| formula | space group | theory | average volume per atom [A^3/atom] |
|---|---|---|---|
| W2Ni2BeB | Pmn21 | r²SCAN | 10.6 |
| tetragonal Ta2Co5B2P | #127 | r²SCAN | 10.7 |
| orthorhombic MoI3 | #59 | r2SCAN+D4 | 37.1 |
| triclinic Fe(OH)Cl2·H2O | #1 | r²SCAN | 13.8 |